Computed values

r2SCAN with HSE06 band edges run on cubic gallium(III) arsenide, sodium dopant on a gallium site (remark: further charges may be stable) finished: (0/-1) thermodynamic transition level above the valence band edge = 0.32 eV, (0/-1) thermodynamic transition level below the conduction band edge = 1.03 eV, (-1/-2) thermodynamic transition level above the valence band edge = 0.68 eV, (-1/-2) thermodynamic transition level below the conduction band edge = 0.67 eV